DFT results

| Formula | Space group | Case | Method | Remark | Result |
|---|---|---|---|---|---|
| cubic diamond (C) | - | nearest-neighbor N_C–Si_C pair, charge 0, spin 1/2, about Cs symmetry, nucleus: C with 4 C at 1.53 to 1.55 Å, 2.35 Å from the atom with the most spin | HSE06 | - | A_iso(¹³C) 26.5 MHz; dipolar ¹³C hyperfine coupling constant T (A∥ = a_iso + 2T) 2.32 MHz; spin density integrated over the atom's Voronoi cell 0.022 electrons; s-orbital spin population in the atom's PAW sphere 0.004 electrons; site-projected net spin of p character (PAW sphere) 0.010 electrons |
| alpha-Al₂O₃ | No. 167 | nearest-neighbor C_O–Mg_Al pair, charge -1, spin 1, about C1 symmetry, nucleus: C with 3 Al at 1.90 to 2.07 Å and 1 Mg at 2.20 Å, part of the defect and with the most spin | DD-PBE0 on HSE06 geometries | - | A_iso(¹³C) 21.9 MHz; dipolar ¹³C hyperfine coupling constant T (A∥ = a_iso + 2T) -35.7 MHz; spin density integrated over the atom's Voronoi cell 1.490 electrons |
| zinc blende BN | - | nearest-neighbor C_B–Mg_B pair, charge +1, spin 1/2, about Cs symmetry, nucleus: C with 4 N at 1.44 to 1.52 Å, part of the defect, 4.3 Å from the atom with the most spin | PBEsol on HSE06 geometries | - | A_iso(¹³C) -0.43 MHz; dipolar ¹³C hyperfine coupling constant T (A∥ = a_iso + 2T) 0.23 MHz; spin density integrated over the atom's Voronoi cell 0.001 electrons |
| 4H-SiC | - | Au_Si, 4H polytype, charge 0, spin 3/2, on the hexagonal site of Si, about C3v symmetry, nucleus: C with 3 Si at 1.85 to 1.86 Å and 1 Au at 2.12 Å, 2.12 Å from the atom with the most spin, mean of 3 alike | r2SCAN on HSE06 geometries | in a test radical the isotropic part was over 25% off the all-electron value | A_iso(¹³C) 20.1 MHz; dipolar ¹³C hyperfine coupling constant T (A∥ = a_iso + 2T) 10.8 MHz |
| beta-Si₃N₄ | No. 176 | nearest-neighbor C_Si–Ti_Si pair, charge -1, spin 1/2, about Cs symmetry, nucleus: C with 3 N at 1.34 to 1.41 Å, part of the defect, 2.92 Å from the atom with the most spin | HSE06 | - | A_iso(¹³C) 23.1 MHz; dipolar ¹³C hyperfine coupling constant T (A∥ = a_iso + 2T) 1.65 MHz; spin density integrated over the atom's Voronoi cell 0.008 electrons; s-orbital spin population in the atom's PAW sphere 0.003 electrons; site-projected net spin of p character (PAW sphere) 0.005 electrons |